{"compound": "cubic perovskite BaFeO3", "method": "HSE06 hybrid DFT", "density of states within about 0.4 eV of the Fermi level [states/eV per atom]": 0.091, "largest spin moment on one atom [μB]": 3.723}
{"compound": "monoclinic Al3Ti2Zr3", "space_group": "C2, no. 5", "method": "DFT (PBEsol)", "density of states within about 0.4 eV of the Fermi level [states/eV per atom]": 1.018, "energy of mixing from Ti5Al3 and Zr5Al3 in the Fmmm structure [meV/atom]": 1.225}
{"compound": "CrIr5", "system": "(10-10)-cut slab, about 12 Å thick ({11-20} on the underlying hexagonal axes), with Ni for the outermost Ir", "method": "r2SCAN meta-GGA", "remark": "doubtful: the cells may be in different spin or electronic states, so their differences needn't come from the stated change", "work function [eV]": 4.43}
{"compound": "Al2H2Sr", "system": "(11-20)-cut slab, about 14 Å thick, with O for the outermost H", "method": "DFT (PBEsol)", "density of states within about 0.2 eV of the Fermi level [states/eV per atom]": 0.124}